First-principles data

Sc2VNi9 (P4/mmm) was studied in r²SCAN, where its mean Sc Bader volume equals 9.2 Å^3, its mean V Bader volume equals 9.1 Å^3 and its mean Ni Bader volume equals 12.7 Å^3. Within r2SCAN+rVV10, InBi (F-43m) is found to have a mean In Bader volume of 30.5 Å^3 and a mean Bi Bader volume of 45.1 Å^3. Within r²SCAN, Hf2MnGa (P4/mmm) is found to have a cell volume per atom of 16.8 Å3/atom. beta-quartz GeO2 was studied in r²SCAN, where its average Ge Bader charge equals 2.61 e and its average O Bader charge equals -1.31 e. Within r2SCAN+rVV10, Tl3ErBi2Se6 (C2/m) is found to have an electron effective mass m_n* (density of states) of 0.35 m₀, an electron effective density of states (Nc) at 300 K of 5.2e+18 cm⁻³, an E_CB2 − E_CB1 of 0.79 eV, a m_h* of 0.77 m₀, a m*_DOS,h of 0.99 m₀ and a N_V (300 K) of 2.5e+19 cm⁻³. KBa2MnCl8 (P-1) was studied in r2SCAN+U+rVV10, where its average K Bader charge equals 0.89 e, its average Ba Bader charge equals 1.62 e, its average Mn Bader charge equals 1.59 e and its average Cl Bader charge equals -0.71 e. SrLa2Ag3 (P4/mmm) was studied in r²SCAN, where its formation energy from the elements equals -0.26 eV/atom. V4GaC2P (P-6m2) was studied in r²SCAN, where its imaginary dielectric function ε_2 (interband only) at 3 eV equals 14 and its imaginary dielectric function ε_2 (interband only) at 5 eV equals 14.